r2SCAN+rVV10 predicts that Ag2Cl13Ga3 (Cm, #8) (species: Li) has an energy released on reaction with solid lithium of 4.34 eV per Li atom and a first-step mass gain due to Li uptake of 0.7 %.